Computed values

## thermal atomic layer deposition of molybdenum on the Mo(110) surface using sequential pulses of Mo(EtCp)2H2 and CH3CH(CH3)OH, doses: 10 Pa for 2 s then 100 Pa for 10 s, with 5 s purges
a mean-field microkinetic model on optB88-vdW//rev-vdW-DF2 (worse than guessing on published processes) results
remark: this model missed its lab check; the precursor already loosens a ligand as it lands; the model has no sink for the precursor's carbon, so any that stays limits growth; no growth of Mo, with solid MoC favoured; that may be false, as this functional puts deposition too far uphill
net per-cycle Mo growth at 200 °C: 0.00 atoms/nm²